First-principles data

## boron monoselenide (space group R-3m, No. 166)
r²SCAN+D4 results
modulus of elasticity in shear: 38 GPa
modulus of elasticity in tension: 91 GPa